crystal; space group; theory; result
CoCu2YBa2O7; Pmmm; r2SCAN+U; "abs(CQ) for Co 120 MHz; frequency of the uppermost Co NQR line 24.7 MHz"
ordered Mg0.5Zn0.5Al; I-4m2; r²SCAN; "abs(CQ) for Zn 1.30 MHz; frequency of the uppermost Zn NQR line 0.391 MHz"
HfNbFe2; P4/mmm; r²SCAN; "abs(CQ) for Nb 15.5 MHz; frequency of the uppermost Nb NQR line 2.51 MHz; EFG Vzz (Fe) -0.58 ×10²¹ V/m²; asymmetry parameter η of the Fe EFG tensor 0.89"
PuLiRbTe3; Cmcm; r2SCAN+rVV10; "abs(CQ) for Li 0.041 MHz; frequency of the uppermost Li NQR line 0.022 MHz"